Within a tunnelling model on r2SCAN (VASP, relaxed, force limit: 0.01, spin orbit: False), In for Si in plane 4 (site 2, with 4 Si as neighbours) at a contact of amorphous Ti0.50Si0.50 on Si, sample 3 is found to have a log₁₀(ρ_c in Ω·cm²) of -9.15.
Within a tunnelling model on HSE06 (our DFT code, unrelaxed), Ga_Ge on the film side of the a-Ti0.50(Si,Ge)0.50/Si0.5Ge0.5 contact (sample 4, site 3, neighbors: 4 Ti + 2 Ge + 1 Si) is found to have a log₁₀(ρ_c in Ω·cm²) of -8.85.
Within a tunnelling model on HSE06+SOC, the phosphorus impurity occupying silicon site 1 in plane 5, surrounded by 4 Si, at an amorphous Ti0.50Si0.50 contact on silicon (sample 17) is found to have a log₁₀(ρ_c in Ω·cm²) of -9.52.
Within a tunnelling model on r2SCAN (VASP, unrelaxed), substitutional Sb on Si site 4 (7 Ti and 3 Si neighbors) in the film of the amorphous Ti0.50Si0.50/Si contact (sample 3) is found to have a log₁₀(ρ_c in Ω·cm²) of -9.40.
Within a tunnelling model on r2SCAN (VASP, relaxed, force limit: 0.01, spin orbit: False), substitutional Sb at Ge site 20, coordinated by 7 Ti, 1 Ge and 1 Si, on the film side of the a-Ti0.50(Si,Ge)0.50/Si0.5Ge0.5 interface (wide sample 6) is found to have a log₁₀(ρ_c in Ω·cm²) of -8.84.
Within a tunnelling model on r2SCAN (VASP, relaxed, k points: 4), the boron impurity occupying silicon site 1 in plane 4, surrounded by 4 Si, at an amorphous Ti0.50Si0.50 contact on silicon (sample 9) is found to have a log₁₀(ρ_c in Ω·cm²) of -9.19.
Al replacing Si in atomic plane 1 of the interface between amorphous Ti0.50Si0.50 and Si (site 5, coordinated to 1 Ti and 4 Si, wide sample 6) was studied in a tunnelling model on HSE06 (VASP, unrelaxed), where its log₁₀(ρ_c in Ω·cm²) equals -8.75.
substitutional Sn on Si site 2 (5 Ti and 2 Si neighbors) in the film of the amorphous Ti0.50Si0.50/Si contact (sample 4) was studied in a tunnelling model on r2SCAN (VASP, relaxed, force limit: 0.01, spin orbit: False), where its log₁₀(ρ_c in Ω·cm²) equals -9.38.
Within a tunnelling model on HSE06+SOC, selenium replacing silicon at site 1 (surrounded by 1 Ge and 3 Si) in atomic layer 5 of sample 4 of an amorphous Ti0.33(Si,Ge)0.67 contact on Si0.5Ge0.5 is found to have a log₁₀(ρ_c in Ω·cm²) of -9.43.
boron replacing silicon at site 1 (surrounded by 3 Ge and 1 Si) in atomic layer 2 of sample 4 of an amorphous Ti0.50(Si,Ge)0.50 contact on Si0.5Ge0.5 was studied in a tunnelling model on HSE06+SOC, where its log₁₀(ρ_c in Ω·cm²) equals -8.94.
the boron impurity occupying silicon site 1 in plane 3, surrounded by 4 Si, at an amorphous Zr0.50Si0.50 contact on silicon (sample 3) was studied in a tunnelling model on r2SCAN (VASP, relaxed), where its log₁₀(ρ_c in Ω·cm²) equals -9.22.
Within a tunnelling model on r2SCAN (VASP, unrelaxed, k points: 3), the As-doped a-Ti0.50Si0.50/Si contact (wide-cell sample 5, dopant on Si site 1 in plane 4, with 4 Si neighbors) is found to have a log₁₀(ρ_c in Ω·cm²) of -9.42.
Within a tunnelling model on r2SCAN (our DFT code, on VASP's structure), C for Ge in the film (site 24, with 7 Ti as neighbours) at a contact of amorphous Ti0.50(Si,Ge)0.50 on Si0.5Ge0.5, wide sample 6 is found to have a log₁₀(ρ_c in Ω·cm²) of -8.91.